Computed values

crystal & case & method & remark & bond length O-Si [Å] & bond length O-In (to the adsorbate) [Å] \\
\hline
amorphous SiO2 surface at a coverage of 4.1 OH per nm² & surface O atom (bonded to Si, and to In of the adsorbate; 0.5 Å below the adsorbate-free surface's top heavy atom; one of 2 alike) beside the adsorbed product of the step O-H* + (O)2InMe* → (O)3In* + CH4 (earlier: InMe3 binds at O-H and loses Me as CH4, then the grafted group loses Me as CH4 to another O-H), at a coverage of 0.69/nm² & r2SCAN+rVV10 & one small patch, and a learned potential made the glass; the surface is metastable, as it has a lower form; the product may have lower forms & 1.62 & 1.99 \\